First-principles data

At the PBEsol ΔSCF on r2SCAN+rVV10 geometries level, a surface Y atom (bonded to 5 O, and to O of the adsorbate; 1.4 Å below the adsorbate-free surface's top heavy atom; one of 3 alike) beside reacted HCOOH (split into CHO2 (on Y) and H (on O)) on fluorinated (111) surface of cubic bixbyite Y₂O₃ with 3.1 bridging F atoms per nm² (areal coverage of 0.52 per square nanometer) (remark: its lab check passed, but had no case like this; other products may be lower; less sure for a transition metal in a compound) shows a core-level Y 3d5/2 binding-energy shift (relative to the substrate's own line) of 0.54 eV.